With r²SCAN-D4//ωB97X-D3(BJ), we obtain for the gas-phase dissociative ionization e⁻ + Hf(NHMe)(OMe)3 → Hf(OMe)3⁺ + NHMe + 2 e⁻ (remark: not checked against measurements) a thermochemical threshold energy at 0 K of 9.91 eV.
Calculations on a Va_O-N_O pair in cuprite (Cu2O) (charge -1, atom: O with 4 Cu at 1.84 to 1.95 Å, 3.4 Å from the defect) with r2SCAN meta-GGA (remark: the vacancy's electrons may be shared out unevenly) yield a Bader charge of O (ground state) of -1.11 e and a change in the Bader charge of O (from the perfect crystal) of -0.01 e.
Calculations on the pristine TiN(100) surface (simulation cell with a 0.71 nm² cross-section parallel to the surface) with r²SCAN+rVV10 yield a work function of 2.80 eV.
Calculations on tetragonal (P42/nmc) ZrO2 with Bi on 12.5% of the cation sites and compensating vacancies on 3.12% of the O sites (stress-free, one quasi-random Zr28Bi4O62 cell) with r²SCAN+rVV10 (remark: this method missed its lab check) yield an energy relative to the polar Pca21 phase of -24.7 meV per formula unit.
With rev-vdW-DF2, we obtain for RhCl(CO)2 adsorbed on the H-precovered (11.9 nm⁻²), Al/Rh-terminated RhAl(110) surface (1.01 nm² of surface per periodic cell) (remark: this method missed its lab check on clean surfaces) an adsorption energy (negative if bound) of -3.00 eV.
Calculations on a free-standing 0.83 nm diameter [110] nanowire of Ta (Im-3m) (14 atoms per repeat, 300 K, current along the wire) with PBEsol + non-self-consistent spin-orbit coupling on rescaled r²SCAN geometries (remark: not checked against measurements; functionals differ widely on its moments) yield a ballistic conductance of 4.48 G₀, a ballistic conductance per cross-sectional area of 0.651 ×10¹⁵ S/m², a ratio to the bulk's ballistic conductance per area of 0.361 and a ratio to the bulk's conductivity (at the same constant relaxation time) of 0.148.
With RPBE on rescaled r²SCAN geometries, we obtain for a free-standing 0.64 nm thick (110) film of Ir-Al compound IrAl (Pm-3m, no. 221) (slab of 3 atomic layers, ordered N adlayer (7.9 atoms/nm²) on the top surface, 300 K, transport along [001]) (remark: not checked against measurements) a ballistic conductance per width (Fermi level shifted by -0.2 eV) of 9.13 G₀/nm, a ballistic conductance per width (Fermi level shifted by -0.1 eV) of 7.97 G₀/nm, a ballistic conductance per width (Fermi level shifted by +0.1 eV) of 7.29 G₀/nm and a ballistic conductance per width (Fermi level shifted by +0.2 eV) of 6.71 G₀/nm.
Calculations on a Ga atom (bonded to 4 O; 3.73 Å from the defect) at interstitial H (charge +1; as a hydroxyl; nearest metals Zn at 2.4 Å, In at 2.4 Å, Zn at 2.5 Å, Zn at 2.7 Å and Zn at 2.7 Å) in amorphous oxide with a metal composition of In:Ga:Zn = 1:3:2 with HSE06 on r²SCAN geometries (remark: such values missed their lab check; a learned potential made the glass) yield a quadrupole coupling C_Q of ⁷¹Ga of 12.9 MHz.
Calculations on a H_i-Va_N pair in gallium nitride (GaN) (charge +1, spin 1/2, about Cs symmetry, nucleus: Ga with 1 H at 1.79 Å and 3 N at 1.90 to 1.93 Å, 3.43 Å from the atom with the most spin) with HSE06 hybrid DFT (remark: this charge is never the stable one) yield a quadrupole coupling eQVzz/h of ⁶⁹Ga of 55.7 MHz, a field-gradient asymmetry η of 0.22, a net spin on the atom (in its Voronoi cell) of 0.009 electrons, a net s spin on the atom (in its PAW sphere) of 0.003 electrons, a net p spin on the atom (in its PAW sphere) of 0.005 electrons and a net d spin on the atom (in its PAW sphere) of 0.005 electrons.
Calculations on the aqueous cleavage of the Ge-Si bond of GeF3-SiH3 (a cluster model of SiGe) by HF (3 further explicit waters, etchant at 1 mol/L, associative path) with DLPNO-CCSD(T)/CBS//B3LYP-D4 plus ωB97M-V/SMD solvation (remark: this method missed its lab check) yield a Gibbs energy of the reactant complex relative to the separated reactants (25 °C) of 22.9 kJ/mol, a Gibbs energy of the first transition state relative to the separated reactants (Ge-F forms and H transfer, 25 °C) of 30.9 kJ/mol, a Gibbs energy of the intermediate relative to the separated reactants (adduct, 25 °C) of 22.5 kJ/mol, a Gibbs energy of the second transition state relative to the separated reactants (Ge-O forms, Ge-Si breaks and H transfer, 25 °C) of 210.8 kJ/mol and a Gibbs energy of the product complex relative to the separated reactants (25 °C) of 1.3 kJ/mol.
With r²SCAN+rVV10, we obtain for an isolated Cu adatom on free-standing graphene containing a Stone-Wales defect (TS for passing through the sheet) a distance from the sheet's mid-plane of 1.10 Å, a Bader charge of Cu of 0.63 e, a Hirshfeld moment of Cu of 0.23 μB, a net spin moment of 1 μB, a shortest Cu-C distance of 1.86 Å and a deformation energy of the sheet of 7.30 eV.
Calculations on the reaction Si-O + CH3OH → Si-OCH3 + H-O of one molecule with one Si-O bond in amorphous organosilicate dielectric (SiCOH) averaging 0.67 methyl groups per silicon atom (simulated as Si27C18O45H54) (at the product geometry following scission of a representative 1.62 Å bond in a 150° Si–O–Si linkage, attacked Si originally attached to 3 O and 1 C, leaving-group O to 2 Si) with r²SCAN+rVV10 (remark: the glass is a bond-switching model) yield a Bader charge of the attacked Si of 3.14 e, a Bader charge of the leaving O of -1.47 e, a Bader charge of the molecule's O of -1.38 e and a Bader charge of the transferred H of 0.66 e.
Calculations on an O atom (bonded to 2 Ga and 1 Zn; 3.29 Å from the defect) at interstitial H (charge -1; as a hydroxyl; nearest metals Zn at 2.3 Å, Zn at 2.4 Å, Ga at 3.0 Å, In at 3.0 Å and Zn at 3.0 Å) in amorphous InGaZnO4 of low density (5.53 g/cm³) with LAK on r²SCAN geometries (remark: such values missed their lab check; a learned potential made the glass; metals trap two of the electrons, and in HSE06 such forms are almost never as stable as charge +1; includes a lasting rearrangement of the glass) yield a quadrupole coupling C_Q of ¹⁷O of 5.31 MHz.
With r²SCAN-D4//ωB97X-D3(BJ), we obtain for the gas-phase dissociation ZrCl3(NHtBu) → ZrCl3 + NHtBu (remark: not checked against measurements) a bond dissociation energy at 0 K of 4.00 eV.
With HSE06 on r²SCAN+rVV10 geometries, we obtain for a rutile-type TiO2–SnO2 superlattice with (110) interfaces (alternating 1 and 3 cation planes, zero stress) (remark: not checked against measurements) an energy relative to 0.25 rutile TiO2 + 0.75 rutile SnO2 of 55.7 meV per formula unit.
With r2SCAN meta-GGA, we obtain for a B_C-As_Si pair in 4H-SiC (4H polytype, 0 charge state, at the C site with 4 Si neighbors at 1.89 Å and the Si site with 4 C neighbors at 1.89–1.90 Å) (remark: such values missed their lab check) an initial-state Si 2p binding-energy shift from the perfect crystal (mean over 3 atoms 2.4 Å from the defect's centre) of -0.62 eV, an initial-state C 1s binding-energy shift from the perfect crystal (mean over 2 atoms 2.4 Å from the defect's centre) of 0.66 eV, an initial-state C 1s binding-energy shift from the perfect crystal (one atom 2.5 Å from the defect's centre) of 0.66 eV, an initial-state Si 2p binding-energy shift from the perfect crystal (one atom 3.0 Å from the defect's centre) of 0.07 eV, an initial-state Si 2p binding-energy shift from the perfect crystal (mean over 3 atoms 3.2 Å from the defect's centre) of 0.07 eV and an initial-state C 1s binding-energy shift from the perfect crystal (mean over 3 atoms 3.9 Å from the defect's centre) of -0.13 eV.